Computed values

* (112̄0) BeLiAs surface (P6₃mc), film thickness 9.6 Å: rev-vdW-DF2 ionization potential 4.21 eV
* Sr2InSn (P21/m), (100) surface, 6.2 Å film: rev-vdW-DF2 work function 3.17 eV
* ordered Hf₀.₆Zr₀.₄S₁.₈Te₀.₂, bismuth substituting for sulfur (Bi_S) (site 3 of 9) in a sheet, sublattice concentration 1/18: HSE06 hybrid DFT calculated widest gap near the Fermi level 0.205 eV, calculated gap between filled and empty levels 0.000 eV
* Zr₅Ge₃N (P6₃/mcm), neutral missing nitrogen atom (V_N), supercell size: 36 atoms: r2SCAN meta-GGA mean outward shift of the defect site's first shell of neighbours 0.086 Å, largest shift of a host atom 0.087 Å
* (101̄0) AlZn₂Y₃Mg₃ surface (P6̄2m), film thickness 6.6 Å: DFT-LDA calculated band gap 0.00 eV
* ordered In₀.₈₇₅Ga₀.₁₂₅As₀.₁₂₅Sb₀.₈₇₅ (Cm), neutral antisite arsenic on the indium sublattice (As_In) (site 7 of 7), supercell size: 48 atoms: DFT (PBEsol) calculated gap between filled and empty levels 0.000 eV
* Hg2Zn2STe3 (Cm): DFT (PBEsol) shear modulus (Hill average) 17.87 GPa, Young's modulus (Hill average) 47.74 GPa, Poisson's ratio (Hill average) 0.336, longitudinal speed of sound in a polycrystal 3.253 km/s, transverse speed of sound in a polycrystal 1.616 km/s, elastic Debye temperature 176.3 K
* (100) ZnNiPtHf surface (I4̄m2), film thickness 5.9 Å: HSE06 hybrid DFT density of states within about 0.2 eV of the Fermi level 0.533 states/eV per atom